With DFT (r2SCAN), we obtain for the (010) facet of monoclinic NiCu5 intermetallic in C2/m (film 15.1 angstroms in thickness) (remark: doubtful) a density of states within about 0.2 eV of the Fermi energy of 0.423 states/eV per atom.
Calculations on trigonal ordered AlP0.5As0.5 in P3m1 with hybrid DFT (HSE06) yield a computed band gap of 2.42 eV.
With PBE+U, we obtain for monoclinic lithium copper aluminum oxide (LiCuAl10O16) in P2/m (remark: doubtful) a hole eff. mass (directional harmonic avg.) of 2.820 m0.
Calculations on the (100) surface of Ni3Sn in Pmmn (8.4 Å film) with DFT (r2SCAN) yield a work function of 4.80 eV.
With DFT (r2SCAN), we obtain for the (101) surface of Y2BiO2 in I4/mmm (11.1 Å film) (remark: doubtful) a density of states within about 0.2 eV of the Fermi energy of 0.102 states/eV per atom.
With WC, we obtain for rhombohedral Mg2Cu3Ag intermetallic in R-3m (remark: doubtful: the cell and its end members may not have kept one structure) a ΔH_mix relative to MgCu2 (Fd-3m) and MgAg2 (Fd-3m) of 28.39 meV per atom.
With PBE+D3(BJ), we obtain for a neutral Se vacancy in Sn2S3Se in P3m1 (24-atom cell) a mean radial displacement of the defect's first coordination shell (positive outward) of -0.001 Å and a largest host-atom relaxation distance of 0.622 Å.
Calculations on triclinic Sn2Zr2S3Se5 in P1 with PBE+D3(BJ) yield a cell length a of 3.740 Å, a cell parameter along the b axis of 6.467 Å and a unit cell dimension c of 12.48 Å.
Calculations on monoclinic tantalum tin selenide (TaSnSe4) in P2/m with PBE+D3(BJ) yield a density of states within about 0.4 eV of the Fermi energy of 0.358 states/eV per atom.
With DFT-PBEsol, we obtain for a neutral Ti-on-Hf antisite (site 1 of 3) in TiHf3NbC5 in Cm (30-atom cell) a mean radial displacement of the defect's first coordination shell (positive outward) of -0.045 Å and a largest host-atom relaxation distance of 0.051 Å.
With rev-vdW-DF2, we obtain for the point defect Sc_Mo in hexagonal MoTaS2Te2 in P-6m2 (1 of 4 replaced) a substitution energy E_sub of -1.38 eV.
Calculations on Sn3S2Se4 in C2/m with SevenNet-0+D3(BJ) (machine-learned potential) yield a lowest Γ-point phonon frequency excluding acoustic modes (imaginary reported as negative) of 39.02 cm⁻¹.
Calculations on the point defect Li_i^{×} in monoclinic cadmium zinc tungsten oxide (CdZnW2O8) in P2 (24-atom supercell) with DFT-PBE yield a largest host-atom relaxation distance of 0.132 Å.
Calculations on the point defect Te_P in wurtzite boron monophosphide in P6_3mc (1 of 18 replaced) with DFT-PBE yield a substitution energy E_sub of 3.72 eV.
Calculations on diamond cubic elemental silicon(110) in Fd-3m (3.8 Å thick hydrogen-passivated film) with hybrid DFT (HSE06) yield an E_vac − E_VBM of 5.55 eV.
Calculations on the point defect Ta_Hf in tetragonal Hf2GeSiTe2 in P-4m2 (1 of 8 replaced) with DFT (r2SCAN) (remark: doubtful: it includes the strain energy of another functional's geometry) yield a substitution energy E_sub of 1.05 eV.
With PW91, we obtain for C54 titanium disilicide(100) in Fddd (film 6.0 angstroms in thickness) a density of states within about 0.2 eV of the Fermi energy of 0.715 states/eV per atom.
Calculations on the (11-20) facet of hexagonal CoPd intermetallic in P-6m2 (film 6.6 angstroms in thickness) with DFT-PBEsol yield a computed band gap of 0.00 eV. In experiments on bulk Pd0.5Co0.5 (alloy), the band gap is 0 eV (metallic, no gap).
With PET-OMat-S+D3(BJ) (machine-learned potential), we obtain for monoclinic Ag4KCsCl4IBr in Pm (remark: doubtful: it relaxed to a cell whose proportions differ from the given one's by over 8%) a G_H of 4.99 GPa, an E_Hill of 13.31 GPa, a maximum zone-centre phonon frequency ω_max of the modelled cell of 223.0 cm⁻¹, a ΔH_mix relative to Cs2Ag4Cl4IBr (Pm) and K2Ag4Cl4IBr (Pm) of 3.594 meV per atom, a Poisson's ratio (Voigt–Reuss–Hill average) of 0.334 and an isotropic aggregate V_P of 2.112 km s⁻¹.
With DFT (r2SCAN), we obtain for monoclinic niobium aluminum nitride (Nb2AlN3) in C2/m a density of states within about 0.4 eV of the Fermi energy of 0.314 states/eV per atom.
Calculations on orthorhombic vanadium manganese boride (VMnB) in Fmmm with revTPSS yield a density of states within about 0.4 eV of the Fermi energy of 0.840 states/eV per atom, a DOS spin polarization near E_F of 5.16 % and a largest local spin magnetic moment μ_spin of 0.636 μ_B.
Calculations on corundum-type dititanium trioxide(0001) (film 7.0 angstroms in thickness) with DFT (LDA) yield a density of states within about 0.2 eV of the Fermi energy of 1.238 states/eV per atom.
With DFT-PBE, we obtain for a neutral H interstitial in SnSi5 in P31m (36-atom cell, Si-rich) an E_form of 1.14 eV.
With PET-OMAD-S (machine-learned potential), we obtain for the (010) surface of Ga3PAsSb in Imm2 (8.1 Å film) a γ_surf of 0.61 J/m².